With DFT (r2SCAN), we obtain for tetragonal LaAuBi2 (P4/nmm) (element: Au) an average Au 4f7/2 screening shift of 0.20 eV.
With DFT (r2SCAN), we obtain for L12-ordered CuAu3 (element: Au) an average Au 4f7/2 screening shift of -0.02 eV.
With DFT (r2SCAN), we obtain for tetragonal BaAu4 (I4/mmm) (element: Au) an average Au 4f7/2 screening shift of 0.21 eV.
With DFT (r2SCAN), we obtain for SmAuBi2 (P4/nmm) an average Au 4f7/2 screening shift of 0.18 eV.